{"compound": "Mg4HfTiO8", "space_group": "C2/m", "method": "PBEsol", "remark": "doubtful", "CBM effective mass [m₀]": 1.80}
{"compound": "Mg2Zn2Se3Te", "space_group": "P3m1", "method": "PBE", "CBM effective mass [m₀]": 0.13}